Calculated properties

| Crystal | Symmetry | System | Functional | Remark | Result |
|---|---|---|---|---|---|
| RuCp2 adsorbed on Ge(111), with one H on each top Ge atom | - | 0.80 intact molecules per nm² | r2SCAN+rVV10 | - | shortest nonbonded Ru···H distance between adsorbate Ru and surface H 3.02 angstrom |
| OH-terminated α-cristobalite SiO$_2$(101) with 4.9 single Si-OH groups per nm² | - | band of the bend of OH bonded to Si (mixed with the Si-O stretch of OH bonded to Si; motion of the slab's own bonds; the lower in wavenumber of 2 such; one mode per cell) at the reacting site after the step O-SiMe3* + [AlMe2(OiPr)]2 → O-Al2Me3(OiPr)2* + SiMe4 (earlier: SiMe3(NMe2) binds at O-H and loses NMe2 as HNMe2), cell area 1.6 nm² | rev-vdW-DF2 | not checked against measurements; the product may have lower forms | out-of-plane IR intensity per cell 0.2 km/mol |
| Sc(CH3C(O)CHC(CH2)O)(acac) adsorbed on Sc/Si-terminated ScSi(010) (axes c < a < b) | - | acac: acetylacetonate | optB88-vdW//rev-vdW-DF2 | the same calculation in rev-vdW-DF2 missed its lab check | E$_{form}$ using solid Sc and CH$_4$, H$_2$O and H$_2$ gases as references 0.91 eV |
| rhombohedral TiBaO$_3$ | - | Mo in an interstitial position (Mo$_\text{i}$) | HSE06 | a lower state may be missing; less sure for a partly filled d or f shell; an unsure finite-size correction; a charge may not be stable; the host's gap is unsure; the guest may have taken a host atom's site; this method missed its lab check | transition level ε(5+/6+) measured from the VBM 2.11 eV; transition level ε(5+/6+) measured down from the CBM 2.04 eV |
| monoclinic HfO$_2$ | P2$_1$/c, no. 14 | Ti–vacancy defect pair (TiHf–VO), O sublattice position coordinated by 3 Hf atoms, mean separation 2.08 Å, total spin magnetization 0 μB (charge state +2), 1 μB (charge state +1) | r2SCAN | from an extrapolated curve; such barriers missed their lab check, and real ones can be far lower | ΔE$_b$ for electron capture, q = +2 (classical, from potential energy curves along the configuration coordinate) 0.39 eV |
| dissociation of adsorbed SiHCl$_3$ into SiCl$_3$* and H* on Si-terminated MoSi$_2$(112) (tetragonal phase) bearing 4.0 N(CH$_3$)$_2$ per nm² | - | surface cell area 1.24 nm² | harmonic transition-state theory on RPBE//rev-vdW-DF2 | the barrier may be too low, as DFT didn't follow the whole path; may be too fast, as any rise to the separated fragments isn't counted | log10 of the reactive sticking probability at 300 °C, assuming no blocking by the layer -17.7 |
| rhombohedral AlLaO$_3$ | R$\bar{3}$c, no. 167 | diffusion of interstitial Ag, path: the lowest for long-range travel, charge +1 | r2SCAN | rough, as the host's stress is far from linear; a rival form or path lies close; not checked against measurements | migration volume ΔV$_m$ = ∂E$_m$/∂P 5.2 Å^3; rate of change of the diffusion barrier with equibiaxial tensile strain in the (001) plane -34 meV/%; minimum strain derivative of the migration barrier over orientations, uniaxial stress along [100] (tensile strain positive) -131 meV/%; upper limit over orientations of the slope of hopping barrier versus tensile strain, uniaxial loading along [100] 85 meV/% |
| gaseous GaMe3(NHMe2) | - | name: (dimethylamine)trimethylgallium | binary-encounter-Bethe (BEB) theory on Hartree-Fock orbitals with an ωB97M-V threshold | this method missed its lab check | maximum total EI cross section 20.4 Å² |
| surface reaction cyclo[CH(CH$_3$)CH$_2$N(CH$_3$)$_2$SiO](ads) → SiOCH(CH$_2$N(CH$_3$)$_2$)(CH$_3$)(ads) on Ni(111) | - | - | rev-vdW-DF2 | the surface itself rearranges; further bonds break past the saddle | length of the breaking N-Si bond in the transition state 4.37 angstrom; magnitude of the imaginary frequency at the transition state in the rigid-slab approximation 410 1/cm; q$_{Bader}$(ads) at the TS 0.43 e; ΔE$_{ZPE}$‡ for the forward reaction -0.12 eV |
| theta-Al$_2$O$_3$ | - | vacancy–vacancy defect pair (VO–VO), charge -1, spin 1/2, on the O site with 3 Al at a mean 1.83 Å and the O site with 3 Al at a mean 1.79 Å, about C1 symmetry, nucleus: Al with 3 O at 1.80 to 1.91 Å, 2.97 Å from the atom with the most spin | DD-PBE0 on HSE06 geometries | the isotropic part lacks core polarization | ²⁷Al Fermi contact coupling A$_{iso}$ 169 MHz; ²⁷Al dipolar hyperfine coupling b (A$_∥$ = a$_{iso}$ + 2b) 10.8 MHz |
| gaseous AlC19H38N3O in the saturated vapor over solid Al2(C17H32N3)2(OMe)2(Me)2 (C17H32N3 has SMILES CCN(CC)C(=NC1CCCCC1)[N-]C1CCCCC1) | - | molecular crystal in the C2/c structure, primitive cell of 2 formula units | rev-vdW-DF2 | this method missed its lab check on differences between like compounds; melting and decomposition are ignored; this method overstates metal-organics' vapor pressures, on average over tenfold; this functional's sublimation energies depend on the pseudopotentials | mole fraction at the temperature giving a vapor pressure of 1 Torr 1 |
| monoclinic ZrO$_2$ | P2$_1$/c, no. 14 | La–Ti defect pair (LaZr–TiZr), charge -2, spin 1/2, about C1 symmetry, nucleus: O with 3 Zr at 2.14 to 2.25 Å and 1 Ti at 2.17 Å, 2.17 Å from the atom with the most spin | DD-PBE0 on HSE06 geometries | - | ¹⁷O A$_{iso}$ 2.35 MHz; ¹⁷O anisotropic hfi parameter (A∥ − a)/2 -2.30 MHz; ¹⁷O C$_Q$ -0.52 MHz; ∫(ρ↑ − ρ↓) dV over the atom's Voronoi cell 0.020 electrons |